First-principles data

HSE06 run on AgCd2AlS4 in Pmn21 finished: ΔHf = -0.84 eV per atom
r2SCAN run on Cu8 Ho8 Pb7 Pt1 in No. 42 finished: ΔHf = -0.49 eV per atom
PBEsol run on Al1 C2 Nb4 in No. 63 finished: ΔHf = -0.52 eV per atom
r2SCAN run on As1 Os1 Se1 in No. 14 finished: ΔHf = -0.30 eV per atom
r2SCAN run on O16 Sn1 Zr7 in No. 1 finished: ΔHf = -3.47 eV per atom
r2SCAN run on C4 N1 Ti8 in No. 166 finished: ΔHf = -1.02 eV per atom
r2SCAN run on sodium triniobate (NaNb3O8) in No. 72 finished: ΔHf = -2.83 eV per atom
r2SCAN+rVV10 run on hR24-tungsten triboride finished: ΔHf = -0.31 eV per atom
r2SCAN+U+rVV10 run on Cl4 Fe1 Li1 in No. 14 finished: ΔHf = -1.36 eV per atom
r2SCANh run on Sr7Mg16PtP16 in Cm finished: ΔHf = -1.05 eV per atom
BEEF-vdW run on TiPtSi in Pnma finished: ΔHf = -0.95 eV per atom
r2SCAN+rVV10 run on Ga2 Nb3 in No. 127 finished: ΔHf = -0.46 eV per atom
r2SCAN0 run on orthorhombic SrSnO3 in Pnma finished: ΔHf = -2.48 eV per atom
r2SCAN+rVV10 run on Ca3 La2 O12 Sb2 Sr1 in No. 1 finished: ΔHf = -2.98 eV per atom
r2SCAN run on Ag2CdIn2S5 in I-42d finished: ΔHf = -0.62 eV per atom
r2SCANh run on Cu2CdSiSe3S in Cm finished: ΔHf = -0.57 eV per atom
r2SCAN run on Ta5Mo4Fe in P4/mmm finished: ΔHf = -0.16 eV per atom
r2SCAN run on Ca1 Mg8 Y3 in No. 156 finished: ΔHf = -0.11 eV per atom
r2SCAN+rVV10 run on arsenopyrite-type RuSbS finished: ΔHf = -0.55 eV per atom
r2SCAN run on Föppl-structure lithium peroxide finished: ΔHf = -1.53 eV per atom [measured: formation enthalpy = -151.9 kcal/mol (298 K)]
r2SCANh run on HfCd8Sn3Ge4P16 in I-4 finished: ΔHf = -0.22 eV per atom
PBEsol run on Cu1 Si1 in No. 71 finished: ΔHf = 0.00 eV per atom
r2SCAN run on β-bismuth tantalate finished: ΔHf = -2.42 eV per atom
r2SCAN+rVV10 run on Ga2 Mg1 N4 Sn1 in No. 7 finished: ΔHf = -0.61 eV per atom
HSE06 run on Ga2 Ge1 N4 Zn1 in No. 31 finished: ΔHf = -0.41 eV per atom
r2SCAN run on Al1 C24 Mo24 V12 in No. 148, spin-unpolarized finished: ΔHf = -0.20 eV per atom
r2SCAN run on Ca1 H6 Ru1 Y1 in No. 216 finished: ΔHf = -0.63 eV per atom
r2SCAN run on o-zirconium(IV) nitride finished: ΔHf = -1.74 eV per atom
r2SCAN+rVV10 run on Hf3 Li4 S8 in No. 166 finished: ΔHf = -1.72 eV per atom
r2SCAN run on C4 O2 Zr9 in No. 165 finished: ΔHf = -1.28 eV per atom
r2SCAN run on In2 S4 Sn1 in No. 12 finished: ΔHf = -0.64 eV per atom
r2SCAN run on Mg3Ti9O20 in Cm finished: ΔHf = -3.27 eV per atom